compound  symmetry  case  functional  remark  result
rhombohedral SrIr2Zn  R-3m  -  PBEsol  -  resistivity times mean free path, ρλ (in the basal plane) 15.24 10⁻¹⁶ Ω m²; Poisson's ratio (Hill average) 0.331
bismuthinite (Bi2S3)  -  -2.4% uniaxial strain along [001]  r2SCAN+D3(BJ)-ATM  -  energy relative to the unstrained cell 2.622 meV/atom; uniaxial stress, positive in tension -1.405 GPa
orthorhombic Mn4ZnGa3Ge4  Amm2  -  PBEsol  -  bulk modulus 133 GPa
YGe2  P6/mmm  -  PET-OMat-S (machine-learned potential)  without LO-TO splitting  top optical phonon 178 cm-1
cubic HfAuCuIn  F-43m  on the lattice of HfPdCuIn  HISS  -  density of states within about 0.2 eV of the Fermi level 0.260 states/eV per atom; mean Fermi velocity 9.004 10⁵ m/s
tetragonal Sr2SSe  P4/mmm  -2.25% biaxial strain in the (110) plane  RS-DDH  -  calculated smallest direct gap 3.501 eV
Zn6SeTe3S2  C2  -  r2SCAN  doubtful: it includes the strain energy of another functional's geometry  energy of formation -0.38 eV/atom
orthorhombic V6CuAg3  Amm2  -  PBEsol  -  energy of formation 0.13 eV/atom